## NbW2 [Cmmm], using the W2Re cell parameters
DFT (PBEsol) results
calculated band-gap energy: 0.00 eV